First-principles data

1. SrZrAu₂ (space group P4/mmm, No. 123), in the SrZrPd₂ lattice: PET-OMat-S (machine-learned potential) (remark: without LO-TO splitting) highest Γ-point phonon frequency 164 cm⁻¹
2. TiNiSi₄ (space group R3̄m, No. 166), uniaxially strained by +0.75% along [112̄0]: PET-OMat-S (machine-learned potential) (remark: without LO-TO splitting) highest Γ-point phonon frequency 390 cm⁻¹